[optB88-vdW] HfTi4Se10 in P-3m1, -1.5% uniaxial strain along [1-100]: near-Fermi-level density of states (DOS, window half-width ≈ 0.4 eV) = 0.288 states/eV per atom
[rev-vdW-DF2] Tl₅Te₃ in I4/mcm: near-Fermi-level density of states (DOS, window half-width ≈ 0.4 eV) = 0.318 states/eV per atom
[r2SCAN meta-GGA] HfNbTi₂O₈ in Cm, under biaxial strain of +0.8% in the (100) plane (remark: doubtful): near-Fermi-level density of states (DOS, window half-width ≈ 0.4 eV) = 0.273 states/eV per atom
[r2SCAN meta-GGA] TaV₆N₇ in R3̄: near-Fermi-level density of states (DOS, window half-width ≈ 0.4 eV) = 0.652 states/eV per atom
[DFT (PBEsol)] Pd₂Cd in P6₃/mmc: near-Fermi-level density of states (DOS, window half-width ≈ 0.4 eV) = 0.625 states/eV per atom
[DFT (PBE)] RuPtRh2Al8 in C2/m: near-Fermi-level density of states (DOS, window half-width ≈ 0.4 eV) = 0.394 states/eV per atom
[GFN1-xTB (tight binding)] SnGe10Si in Pm, +2.25% shear strain between [001] and [010]: near-Fermi-level density of states (DOS, window half-width ≈ 0.4 eV) = 0.078 states/eV per atom, strain energy = 1.187 meV/atom, tangential stress = 0.667 GPa
[PBE+D3(BJ)] W2V2S3Se5 in Pm (remark: doubtful): near-Fermi-level density of states (DOS, window half-width ≈ 0.4 eV) = 0.487 states/eV per atom